First-principles data

crystal  space group  case  functional  calculated energy band gap [eV]
rhombohedral Zn4MgSeTe4  No. 160  pressure: 2 GPa  DFT-r2SCAN  1.33
rhombohedral K3SbTe3  No. 160  -  HISS  1.82
tetragonal Tl2At3  No. 141  -  HSE03  0.00
RbAgC2  P4/mmm  -  DFT-HSE06  3.70
cubic Ag7Ir  No. 225  -1.5% biaxial strain parallel to (001)  DFT-r2SCAN  0.00
trigonal In2Pd3Ni  No. 164  -  HISS  0.00
trigonal GeHf2Te3  No. 164  -  WC  0.00
orthorhombic K3CsCl4  No. 65  +4.5% (010) biaxial strain, out-of-plane dimension fixed  M11  10.27